{"compound": "BaRb₃SbTe", "space_group": "P6̄m2", "method": "HSE06", "calculated smallest direct band-gap energy E_g,dir [eV]": 1.52}
{"compound": "rubidium perrhenate", "space_group": "I4₁/a", "method": "HSE06", "calculated smallest direct band-gap energy E_g,dir [eV]": 5.82}
{"compound": "InBiTe₃", "space_group": "R3̄m", "method": "HSE06", "calculated smallest direct band-gap energy E_g,dir [eV]": 0.94}
{"compound": "Ca₂BaPN", "space_group": "Cc", "method": "HSE06", "calculated smallest direct band-gap energy E_g,dir [eV]": 1.91}
{"compound": "BC₂N", "space_group": "P222₁", "method": "HSE06", "calculated smallest direct band-gap energy E_g,dir [eV]": 3.33}
{"compound": "lithium nitride hydride", "space_group": "I4₁/a", "method": "HSE06", "calculated smallest direct band-gap energy E_g,dir [eV]": 3.41}
{"compound": "TlTaOI4", "space_group": "C2/m", "method": "HSE06", "calculated smallest direct band-gap energy E_g,dir [eV]": 1.59}
{"compound": "InSe", "space_group": "R3m", "method": "HSE06+D3", "calculated smallest direct band-gap energy E_g,dir [eV]": 1.13, "density [g cm⁻³]": 5.72, "ΔE vs. competing phases [meV/atom]": 7, "lab value": "smallest direct gap = 1.35 eV (rhombohedral), density = 5.53 g/cm³ (rhombohedral)"}
{"compound": "SnTl₂O₃", "space_group": "Pnma", "method": "HSE06", "calculated smallest direct band-gap energy E_g,dir [eV]": 1.90, "calculated E_g (with SOC) [eV]": 1.69}
{"compound": "CeCl₂F₆", "space_group": "C2", "method": "HSE06", "calculated smallest direct band-gap energy E_g,dir [eV]": 2.69}
{"compound": "beryllium imide", "space_group": "P4/nmm", "method": "HSE06", "calculated smallest direct band-gap energy E_g,dir [eV]": 4.64}
{"compound": "Ta₂BiCsO₇", "space_group": "Pmc2₁", "method": "HSE06", "calculated smallest direct band-gap energy E_g,dir [eV]": 4.81}